Calculated properties

Within DFT-LDA, TaRhPb (F-43m) is found to have a mean electron mass of 0.26 m_e.